| Compound | Space group | Theory | Volume [Å³ per atom] |
|---|---|---|---|
| Ge4 S1 Se3 | P4/mmm | PET-OMAD-S (machine-learned potential) | 20.9 |